DFT results

a mean-field microkinetic model on r2SCAN+rVV10//rev-vdW-DF2 (worse than guessing on published processes) predicts that RhSi thermal ALD with sequential RhCl₃ and SiH₄ pulses on Si-terminated RhSi(011) (MnP-type cell with b < a < c) (doses: 10 Pa for 2 s then 100 Pa for 10 s, with 5 s purges) (remark: this model missed its lab check; growth from the precursor alone may be false; some by-products' volatility is assumed; saturation is unsure, as dense layers rebuild the surface; unlimited, CVD-like growth from an endless supply of gas) has a net areal density of Rh atoms added per cycle at 400 °C of 1200 atoms/nm² and a net areal density of Si atoms added per cycle at 400 °C of 1600 atoms/nm².

a mean-field microkinetic model on r2SCAN+rVV10//rev-vdW-DF2 (worse than guessing on published processes) gives Rh thermal ALD on Rh(111) with an (EtCp)Rh(cod)–O₃ pulse sequence (doses: 10 Pa for 2 s then 100 Pa for 10 s, with 5 s purges, cod: 1,5-cyclooctadiene) (remark: this model missed its lab check; the model has no sink for the precursor's carbon, so any that stays limits growth; the slab's lower magnetic state isn't used; self-limited growth) a net areal density of Rh atoms added per cycle at 300 °C of 1.4 atoms/nm² and a net areal density of Rh atoms added per cycle at 400 °C of 1.4 atoms/nm².